{"compound": "interstitial hydrogen close to the interface of o-Hf0.5Zr0.5O2(100) with amorphous Al2O3", "system": "0.9 Å into the orthorhombic Hf0.5Zr0.5O2 from interface 2, bonded to 1 O at charge +1, bonded to 1 Al + 1 Hf + 1 Zr at charge -1", "method": "hybrid DFT (HSE06)", "remark": "one site in one model; a metastable level; the H stays a proton, with its electrons on the stack's own atoms; this method missed its lab check; includes rebonding", "vertical trap level above E_V of orthorhombic Hf0.5Zr0.5O2 for charge -1 to 0 [eV]": 0.36, "structural relaxation energy after vertical charging, q = -1 to q = 0 [eV]": 2.12, "ΔQ between the relaxed geometries of charge states 0 and -1 [amu^½ Å]": 12.6}